{"formula": "amorphous InGaZnO4 generated with a cooling rate of 270 K/ps", "case": "O atom (neighbours Zn at 1.96 Å (which has 4 O), Zn at 2.02 Å (4 O), Zn at 2.06 Å (4 O), In at 2.22 Å (5 O)), pristine structure from quench run 6, 1 eV line broadening, absolute energy scale set by the measured peak of ZnO", "xc": "r²SCAN with a full core hole", "remark": "such values missed their lab check; a learned potential made the glass", "onset of the O K-edge absorption (where the cross-section reaches 0.25 Mb) [eV]": 531.70, "centroid of the O K-edge absorption (over 528 to 548 eV) [eV]": 538.22, "peak energy of the O K-edge absorption (1st of 3 peaks) [eV]": 533.9, "peak energy of the O K-edge absorption (2nd of 3 peaks) [eV]": 540.2, "peak energy of the O K-edge absorption (3rd of 3 peaks) [eV]": 544.2}